KLiZrN2 [P-4m2] by PET-OMat-S (machine-learned potential) => elastic constant C44 7.11 GPa, Poisson's ratio (Hill average) 0.314